DFT results

Compound & Symmetry & Functional & Energy of formation [eV per atom] \\
\hline
tetragonal In2SeS2 & #141 & r²SCAN & -0.75 \\